First-principles data

WPtPd2Si4 (Pm)
functional: PBE
mean distance from the W site to its 6 nearest neighbours: 2.522 Å

C1 N1 Ta1 W1 (Cm)
functional: PBEsol
mean distance from the W site to its 6 nearest neighbours: 2.203 Å

Hf1 Te4 W1 (P2/m)
functional: rev-vdW-DF2
mean distance from the W site to its 6 nearest neighbours: 2.778 Å

Na1 S4 W2 (P2/m)
functional: PBE
mean distance from the W site to its 6 nearest neighbours: 2.449 Å